compound & symmetry & case & functional & d_min(He-W) [Å] & distance from He to the nearest ideal W lattice site (vacant) [Å] \\
\hline
W & Pm-3n & He–vacancy complex, minimum-energy V_W site, He neighbors: 14 W & r²SCAN & 2.40 & 0.00 \\